First-principles data

Within transition-state theory on HSE06-D3(BJ)//r2SCAN+rVV10 with a ωB97M-V cluster correction, the etch step (*Si)3Si(NH2) + HCl(g) → (*Si)2SiCl(NH2) + *SiH (HCl breaking the Si-Si back bond) on Si(111), with one H on each top Si atom (1.15 nm² cell) (remark: r2SCAN+rVV10 missed its lab check on barriers; a lower path may exist) is found to have a log10 of the reaction rate per free site in s⁻¹ from the gas phase at 1 Torr and 25 °C of -23.0, a log10 of the reaction rate per free site in s⁻¹ from the gas phase at 1 Torr and 250 °C of -12.1, a log10 of the reaction rate per free site in s⁻¹ from the gas phase at 1 Torr and 600 °C of -6.2, a log10 of the rate constant in s⁻¹ for reaction from the adsorbed state at 25 °C of -16.5 and a log10 of the rate constant in s⁻¹ for reaction from the adsorbed state at 250 °C of -4.0.
The etch step (*Si)SiCl3 + Cl(g) → *Si• + SiCl4(g) (Cl• breaking the last Si-Si back bond; once the site has reacted with 2 Cl2) on Si0.5Ge0.5(100)-(2×1), with one Cl on each dimer atom (1.22 nm² cell) was studied in transition-state theory on r2SCAN+rVV10 (remark: this method missed its lab check on barriers; includes the strain of a crowded layer; one random arrangement of the alloy; semilocal DFT tends to lower or remove radicals' barriers; without the halogen atom's spin-orbit coupling), where its log10 of the reaction rate per free site (s⁻¹) from the gas at 1 Torr and 25 °C equals 2.8, its log10 of the reaction rate per free site (s⁻¹) from the gas at 1 Torr and 250 °C equals 3.4 and its log10 of the reaction rate per free site (s⁻¹) from the gas at 1 Torr and 600 °C equals 3.8.